Compound, Space group, Case, Functional, ⟨dNN⟩ [Å], Slab thickness between the outermost nuclei [Å], Shortest interatomic contact [Å]
AgCl5Na4, No. 71, "(100) facet, 4.0-Å-thick slab", DFT (PBE), 2.621, 7.730, 2.530
orthorhombic indium monosulfide, No. 58, "(001) facet, 5.9-Å-thick slab", DFT (PBEsol), 2.429, 4.126, 2.355
AuO2Sc, No. 194, "(10-10) facet, 5.6-Å-thick slab", DFT (PBEsol), 2.009, 4.564, 1.989
GaAl3PAs3, R3m, "(11-20) surface, 8.0 Å film", DFT (PBE), 2.420, 6.638, 2.334